DFT results

formation of MoCl4 and HCl from MoCl5 and a free H atom via gas-phase abstraction
functional: PW6B95-D3(BJ)//ωB97X-D3(BJ)
remark: the same calculation in ωB97M-V missed its lab check on activation energies
TS enthalpy relative to isolated reactants (triplet surface, T = 298 K): -6.9 kJ mol⁻¹